Computed values

With DFT-PBEsol, we obtain for Ba₅CaGa₂O₂ (No. 139) a DOS near E_F (about ±0.4 eV) of 0.701 states/eV per atom, a Voigt–Reuss–Hill shear modulus of 20.46 GPa, a Hill Young's modulus E_H of 52.08 GPa, a frequency of the highest optical mode at Γ in the computed cell of 348.7 cm^-1, a Voigt-Reuss-Hill Poisson ratio ν_VRH of 0.273 and a longitudinal wave speed c_L in a polycrystal of 3.567 km s⁻¹.
With PBEsol+SOC, we obtain for MnIr₂ (No. 65) a calculated electronic band gap of 0.00 eV.
With EV93, we obtain for MgAl₂HfO₆ (No. 146) a CBM effective mass of 0.87 m₀.
With DFT (LDA), we obtain for La2W4SiGe3C2 (I4mm) a DOS near E_F (about ±0.4 eV) of 0.478 states/eV per atom.
With PET-OMat-S (machine-learned potential), we obtain for AlY₄Ga₃ (No. 123) (remark: without LO-TO splitting) a top zone-centre optical mode of 255 cm^-1.
Calculations on Cu₂HOCl (No. 99) with r2SCAN+D3(BJ) yield a calculated min. direct gap of 0.814 eV.
Calculations on Sc4CS2 (Cmmm) (on the lattice of Y4CS2) with hybrid DFT (HSE06) yield a calculated electronic band gap of 0.00 eV.
With hybrid DFT (HSE06), we obtain for Ca₂SbBr (No. 166) a calculated min. direct gap of 1.538 eV.
With DFT (LDA), we obtain for Hf₂ZrCN₂ (No. 156) a DOS near E_F (about ±0.2 eV) of 0.278 states/eV per atom.
Calculations on LiTaIrAl (F-43m) with r2SCAN50 yield a calculated min. direct gap of 4.194 eV.
Calculations on NaLaVO₄ (No. 129) (uniaxially strained by -2.25% along [001]) with DFT (r2SCAN) (remark: not the ground state) yield a softest optical mode frequency at q = 0 (negative if unstable) of 68.07 cm^-1.
Calculations on RuIn3 (P42/mnm) with optB88-vdW (remark: doubtful: it includes the strain energy of another functional's geometry) yield an E_form of -0.09 eV atom⁻¹.
With DFT (r2SCAN), we obtain for Hf₂Nb₂Ga (No. 139) a ρ(300 K) of 33.1 μΩ·cm.
Calculations on VCu (Cmmm) with DFT (r2SCAN) yield a ρ_calc of 7.596 g/cm^3, a mean nearest-neighbour (NN) spacing of 2.473 angstrom, an a of 6.237 angstrom, a cell parameter along the b axis of 6.359 angstrom, a c lattice constant of 2.524 angstrom and a Cu-site bond length averaged over the 13 nearest neighbours of 2.674 angstrom.
With HISS, we obtain for Y2C3N6 (C2/m) a calculated electronic band gap of 4.15 eV.
With DFT-PBEsol, we obtain for NbTiAl (No. 74) a softest optical mode frequency at q = 0 (negative if unstable) of 43.73 cm^-1.
With DFT (r2SCAN), we obtain for Zr5Sn3O16 (P1) a calculated electronic band gap of 3.34 eV.
Calculations on Pd2GaAl2 (P-3m1) with DFT (LDA) yield an E_form of -0.73 eV atom⁻¹.
With DFT (r2SCAN), we obtain for HfNiBi (No. 216) ((110) plane strained biaxially by +3%) (remark: without LO-TO splitting) a top zone-centre optical mode of 189 cm^-1.
Calculations on HfW2VC4 (P4/mmm) (on the lattice of HfTa2VC4) with TM yield a DOS near E_F (about ±0.2 eV) of 0.471 states/eV per atom.
Calculations on Cd₆SeTe₅ (No. 25) with r2SCAN+rVV10 yield a volume per atom of 33.5 Å3/atom.
In experiments on unstrained IrO2 (rutile, P42/mnm), the band gap is 0 eV (metallic, no gap). Calculations on IrO₂ (No. 136) (uniaxially strained by +1% along [110]) with mBEEF yield a calculated electronic band gap of 0.00 eV.
With BLYP, we obtain for MoCo₂ (No. 71) ((001) plane strained biaxially by +2%) a DOS near E_F (about ±0.2 eV) of 1.392 states/eV per atom, a mean magnitude of the group velocity on the Fermi surface of 2.672 10⁵ m/s, an electron spin polarization in an energy window around E_F of -41.33 % and a largest single-site spin moment (m_max) of 0.697 μ_B.
With PET-OMAD-S (machine-learned potential), we obtain for Rh₂IrAl₃ (No. 123) an E_form of -1.04 eV atom⁻¹.
Calculations on CaRuGa₂ (No. 123) with DFT (r2SCAN) yield an E_form of -0.40 eV atom⁻¹.
With hybrid DFT (HSE06), we obtain for IrCu3 (P-6m2) (remark: without LO-TO splitting) a top zone-centre optical mode of 228 cm^-1.
With PET-MAD-S 1.6 (machine-learned potential), we obtain for Zn₂GaPN₄ (No. 82) ((001) plane strained biaxially by +3%) a volume per atom of 10.9 Å3/atom.
With N12, we obtain for TiOsTe (No. 216) a volume per atom of 18.6 Å3/atom.
With DFT (r2SCAN), we obtain for AuCuZnAl (No. 99) a ρ_calc of 10.26 g/cm^3, a mean nearest-neighbour (NN) spacing of 2.614 angstrom, an a of 3.162 angstrom, a c lattice constant of 5.712 angstrom and an Au-site bond length averaged over the 14 nearest neighbours of 2.860 angstrom.
Calculations on BeAgVO₄ (No. 82) with DFT (r2SCAN) yield a CBM effective mass of 1.98 m₀.
Calculations on CIN (No. 160) (under 4 GPa) with DFT (LDA) yield a softest optical mode frequency at q = 0 (negative if unstable) of 187.2 cm^-1.
With TASK, we obtain for Tl₂In₃P₃S₃ (No. 6) a calculated electronic band gap of 1.25 eV.